Computed values

Calculations on the (100) surface of Rh2Pt (Pnma) (10.8 Å film) with GGA-PBEsol yield a work function of 4.84 eV.
Calculations on the neutral iridium vacancy (4-fold site) in SrIr2In2 (P4/nmm) (supercell of 30 atoms) with GGA-PBEsol yield a density of states within about 0.4 eV of the Fermi level of 0.480 states/eV per atom.
Calculations on Ca substituting for Sc in Sc2CrSbO8 (Cmmm) (1 in 8) with HSE yield a calculated widest gap near the Fermi level of 1.311 eV, a calculated gap between filled and empty levels of 0.000 eV and a largest spin moment on one atom of 1.344 μB.
Calculations on the (110) surface plane of B19 MoPt (4.6-Å-thick slab) with HSEsol yield a work function of 4.90 eV.
With PET-MAD-S 1.6 (machine-learned potential), we obtain for Br substituting for B in NiB (Cmcm) (1 in 12) a substitution energy of 6.07 eV.
With HSE, we obtain for Cd substituting for In in Sc3Ru2In3 (P-62m) (1 in 9) a density of states within about 0.4 eV of the Fermi level of 0.506 states/eV per atom.
Calculations on Fe5CoNi4 (P4/mmm) with MS-B86bl yield a density of states within about 0.4 eV of the Fermi level of 0.681 states/eV per atom, a spin polarisation near the Fermi level of -46.52 % and a largest spin moment on one atom of 2.733 μB.
Calculations on RbTlTaSBr5 (Imm2) with PET-MAD-S 1.6 (machine-learned potential) yield a volume of 31.6 Å³ per atom.
Calculations on the (11-20) surface plane of TiAuAl (P-6m2) (8.7-Å-thick slab) with rev-vdW-DF2 (remark: doubtful: it includes the strain energy of another functional's geometry) yield a surface energy of 1.87 J/m².
Calculations on a film with its surfaces parallel to the (001) planes of CoRh2Te4 (approximately 12 Å thick, indexed in the ordered unit cell, with Se on the outermost Te sites) with HISS yield a calculated band gap of 0.00 eV.
With r²SCAN+SOC, we obtain for Cu2RuPtZn (C2) (remark: doubtful: it includes the strain energy of another functional's geometry) a formation energy of 0.01 eV per atom.
Calculations on cadmium substituting for copper in Mg2CuGaS4 (I-42m) (sublattice concentration 1/5) with HSE yield a calculated widest gap near the Fermi level of 2.622 eV and a calculated gap between filled and empty levels of 0.000 eV.
Calculations on the (010) surface of MgPd3P (P21/m) (3.9 Å film) with SOGGA yield a work function of 4.45 eV.
With r²SCAN, we obtain for neutral silicon on the hafnium site in HfGeSi2O8 (Immm) (supercell of 48 atoms) a mean outward shift of the defect site's first shell of neighbours of -0.200 Å and a largest shift of a host atom of 0.213 Å.
Calculations on a neutral Ni-on-Zn antisite (site 3 of 3) in Ni4AuZn3 (Pmma) (32-atom cell, from the pure elements) with AM05 (remark: doubtful: it includes the strain energy of another functional's geometry) yield a formation energy of 0.72 eV.
Calculations on Sr2Sc2Bi2S (I4/mmm) with GGA-PBEsol yield a volume of 28.5 Å³ per atom.